1. wurtzite-structure GaN with 16.7% of its cation sites occupied by La, (0001) layer biaxially strained by -3%, one Ga$_{40}$La$_{8}$N$_{48}$ quasirandom cell, no configurational averaging: r2SCAN+rVV10 (remark: not checked against measurements) low-frequency dielectric constant for E ⊥ c, clamped cell 12.22, ε$_{∥}$(0) for E ∥ c at fixed strain 14.08
2. single gas-phase pair of neutral He and Mg atoms, lowest-energy state found, with respect to the isolated atoms: scalar-relativistic Hartree-Fock (remark: not checked against measurements) energy relative to the separated atoms at R = 2 Å 0.818 eV, energy relative to the separated atoms at R = 2.2 Å 0.571 eV, energy relative to the separated atoms at R = 2.4 Å 0.392 eV, energy relative to the separated atoms at R = 2.6 Å 0.265 eV, energy relative to the separated atoms at R = 2.8 Å 0.176 eV, energy relative to the separated atoms at R = 3 Å 0.116 eV
3. single gas-phase pair of neutral Mg and Hf atoms, lowest-energy state found, ratio of the interatomic potential to the unscreened nuclear repulsion: scalar-relativistic r2SCAN (remark: not checked against measurements; lacks spin-orbit coupling, which matters here) screening function of the repulsive pair potential at 1.5 Å 0.00190, screening function of the repulsive pair potential at 1.6 Å 0.00145, screening function of the repulsive pair potential at 1.8 Å 0.000874, screening function of the repulsive pair potential at 2 Å 0.000496, screening function of the repulsive pair potential at 2.2 Å 0.000245, screening function of the repulsive pair potential at 2.4 Å 8.18e-05
4. a shorted capacitor of polar (Pca21) Hf0.5Zr0.5O2 (001) between Mo(110) electrodes, 8 cation planes thick, ordered alloy, bcc Mo strained to fit the film, abrupt single-domain model, polarization counted from cubic fluorite, with 1/2 N added for each outermost cation at its top interface, polarized away from the top interface, at the interface that the polarization points toward: r2SCAN+rVV10 (remark: not checked against measurements) number of contacts per unit area between film Zr and electrode Mo atoms 13.9 per nm², shortest contact distance between film Zr and electrode Mo atoms 2.80 angstrom, average Zr(film)–Mo(electrode) bond length 3.19 angstrom
5. Al(CH$_{3}$)Cl$_{2}$_ads → Al(CH$_{3}$)Cl_ads + Cl_ads on aluminum-terminated Al$_{3}$Ti(110): r2SCAN+rVV10//rev-vdW-DF2 (remark: the same calculation in rev-vdW-DF2 missed its lab check) forward activation barrier from the adsorbed reactant 0.26 eV, saddle-point energy with respect to the gaseous reactant -1.62 eV
6. Co$_{2}$ZrSi$_{2}$ [I4/mmm, #139], r2SCAN lattice parameters and atomic positions: HSE06 + Boltzmann transport with a constant mean free path (remark: the same calculation in r2SCAN missed its lab check) effective carrier density derived from the magnitude of the averaged Hall coefficient at 295 K 27.1 ×10²² cm⁻³, Hall mobility at 295 K divided by the mean free path in nm 0.167 cm2/V·s
7. CH$_{3}$CHNCH$_{3}$ on the Ru/Si-terminated CsCl-type RuSi(110) surface: rev-vdW-DF2 (remark: this method missed its lab check) surface binding energy of the adsorbate, E$_{b}$ (negative if bound) -1.10 eV, energy of formation from CH$_{4}$(g), NH$_{3}$(g) and H$_{2}$(g) 2.36 eV
8. titanium disilicide (TiSi$_{2}$) [Fddd, #70], structure type C54, axis convention c > a > b, tensile axis [100], other σ$_{ij}$ = 0: r2SCAN meta-GGA (remark: this method missed its lab check) ideal tensile strength (ITS, first local maximum in true stress) 20.8 GPa, theoretical strength as a fraction of the modulus of elasticity E 0.064